Calculated properties

Calculations on WMo4Ge3 in I4/mcm, #140 with PET-MAD-S 1.6 (machine-learned potential) (remark: without LO-TO splitting) yield a top zone-centre optical mode of 309 1/cm.